DFT results

| compound | case | method | remark | assigned motion's contribution to the vibrational band [%] |
|---|---|---|---|---|
| OH-terminated α-Al$_2$O$_3$(0001) with 15.3 bridging OH nm⁻² | band of the torsion of CH3 bonded to Si (mixed with the skeletal bend at OH bonded to two Al; 3 modes per cell) at the reacting site before the step O-SiMe3* + ZnEt2 → O-ZnEt* + SiMe3Et (earlier: SiMe3(NMe2) binds at O-H and loses NMe2 as HNMe2), 1.4 nm² cell | r²SCAN+rVV10 | less sure, as it couples to atoms that were held | 52 |